Computed values

| formula | symmetry | theory | result |
|---|---|---|---|
| rhombohedral Ag2TlSbCl6 | R-3 | r2SCAN+rVV10 | magnitude of the Sb quadrupole coupling constant 0.175 MHz; highest pure quadrupole resonance frequency of antimony 0.053 MHz; principal component of the electric field gradient at the chlorine site 11.2 ×10²¹ V/m²; Cl-site field-gradient asymmetry parameter 0.12; magnitude of the Cl quadrupole coupling constant 22.2 MHz; highest pure quadrupole resonance frequency of chlorine 11.1 MHz |
| orthorhombic Au2Sc3Y | Pmc2_1 | r²SCAN | average volume per atom 23 A^3/atom |
| trigonal BaNa2S2 | P-3m1 | r2SCAN+rVV10 | formation energy from the elements -1.7 eV atom⁻¹ |
| Ba6Nd2Ti4O17 | P63/mmc | r²SCAN | effective mass of conduction electrons within the a–b plane 3.6 mₑ |
| triclinic TiTl2NaBr6 | P-1 | r2SCAN+U+rVV10 | unsigned on-site spin magnetic moment (Ti, w/ SOC) 0.88 μB; net spin magnetisation including spin-orbit coupling 1.00 μB per formula unit |
| monoclinic PtCa4N | C2/c | r²SCAN | ρλ product along the least favorable axis 79.2 ×10⁻¹⁶ Ω m² |
| LaCuP | P63/mmc | r²SCAN | C11 206 GPa; C12 62.8 GPa; C13 56.1 GPa; C33 165 GPa; C44 66.6 GPa |
| La2RhGa3 | Cm | r²SCAN | bulk modulus 72 GPa |